Computed values

compound & space group & case & functional & result \\
\hline
NbCo2Al3 & P4/mmm & - & MVS & near-Fermi-level density of states (DOS, window half-width ≈ 0.4 eV) 0.520 states/eV per atom \\
TiCo$_{2}$NiSi$_{5}$ & P3m1 & Mn at the Ti position (Mn$_{Ti}$), 1 in 4 & r2SCAN meta-GGA & near-Fermi-level density of states (DOS, window half-width ≈ 0.4 eV) 0.354 states/eV per atom; degree of spin polarisation around E$_{F}$ 1.63 %; net spin magnetization integrated over the cell 1.84 Bohr magnetons; largest atomic spin magnetic moment 2.854 Bohr magnetons \\
Ba5Al6 & P-6m2 & La substituting for Ba (16-fold site), 1 in 15 & AM05 & near-Fermi-level density of states (DOS, window half-width ≈ 0.4 eV) 0.700 states/eV per atom \\
GeSi$_{7}$ & R$\bar{3}$m & under +0.8% of biaxial strain in the (0001) plane ({111} on the underlying cubic axes) & HSE12s & near-Fermi-level density of states (DOS, window half-width ≈ 0.4 eV) 0.400 states/eV per atom \\
Mn3Al10 & P63/mmc & Zn substituting for Mn, 1 in 6 & r2SCAN meta-GGA & near-Fermi-level density of states (DOS, window half-width ≈ 0.4 eV) 0.372 states/eV per atom; degree of spin polarisation around E$_{F}$ -11.06 %; largest atomic spin magnetic moment 2.210 Bohr magnetons \\
YTi$_{3}$Pd$_{12}$ & P4/mmm & neutral interstitial B (B$_{i}$), 32-atom cell & TM & near-Fermi-level density of states (DOS, window half-width ≈ 0.4 eV) 0.893 states/eV per atom \\
cubic TiC & - & Co at the Ti position (Co$_{Ti}$), 1 in 16 & HSE06 hybrid DFT & near-Fermi-level density of states (DOS, window half-width ≈ 0.4 eV) 0.128 states/eV per atom \\
Zr5TaC2N4 & P-6m2 & neutral Ta vacancy, 48-atom cell & r2SCAN meta-GGA & near-Fermi-level density of states (DOS, window half-width ≈ 0.4 eV) 0.246 states/eV per atom \\